| formula | symmetry | system | functional | surface energy per unit area [J m⁻²] |
|---|---|---|---|---|
| zirconium sulfide (Zr₉S₂) | I4₁/amd | (100) slab | r2SCAN | 1.66 |